First-principles data

Crystal & Symmetry & Functional & Magnetic moment [μB per atom] \\
\hline
CoBe4Si & F-43m & r²SCAN & 0.00 \\
Pt$_2$Sc$_2$GeTe & I$\bar{4}$2d & r²SCAN & 0.00 \\